Computed values

Task: estimate the r²SCAN+rVV10 result for Y2SnSb (yttrium tin antimonide) (Cmcm).
Answer: elastic constant C44 19.9 GPa, elastic constant C55 76.3 GPa and elastic constant C66 30.4 GPa

Task: estimate the r2SCAN result for Ge2OF5 (C2/m).
Answer: elastic constant C11 188 GPa, elastic constant C12 37.8 GPa, elastic constant C13 43.5 GPa, elastic constant C22 212 GPa, elastic constant C23 39.7 GPa and elastic constant C33 127 GPa

Q: What does r²SCAN+rVV10 give for BaYTe2F (P4/mmm)?
A: The elastic constant C11 is 109 GPa, the elastic constant C12 is 25.8 GPa, the elastic constant C13 is 12.4 GPa, the elastic constant C33 is 139 GPa, the elastic constant C44 is 16.2 GPa and the elastic constant C66 is 24.8 GPa.

Task: estimate the r²SCAN+rVV10 result for In5Se5Cl (P2_1/m).
Answer: elastic constant C44 25.0 GPa, elastic constant C55 16.0 GPa, elastic constant C66 18.8 GPa, elastic constant C15 -0.3 GPa, elastic constant C25 0.8 GPa and elastic constant C35 5.8 GPa